DFT results

a Ge dangling bond (backed by two Si and one Ge) near the interface of SiO2 on relaxed Si0.5Ge0.5(001), 0.9 Å into the Si0.5Ge0.5 from interface 1, total charge 0, reaction: Ge-H + H′2 → Ge-H′ + HH′ by HISS (remark: one path at one site in one model; the same calculation in HSE06 missed its lab check) => reaction energy 0.00 eV